Within r2SCAN, NiS8Zr4 in C2/m, #12 is found to have a ρ of 4.07 g/cc, an energy relative to competing phases of 12 meV atom⁻¹ and a cohesive energy of the solid of 5.59 eV atom⁻¹. Ca4GdO(BO3)3 in Cm was studied in PBE, where its computed Eg^dir equals 3.31 eV.